tetragonal KLiAgVTe₄ (space group I-4)
functional: r²SCAN
formation enthalpy: -0.6 eV/atom

RhAl2In (space group I-4m2)
functional: r²SCAN
formation enthalpy: -0.3 eV/atom

cubic MnGe₄ (space group Im-3m)
functional: OFR2
formation enthalpy: 0.2 eV/atom

tetragonal K₂Li₂SeTe (space group P4mm)
functional: AM05
formation enthalpy: -1.1 eV/atom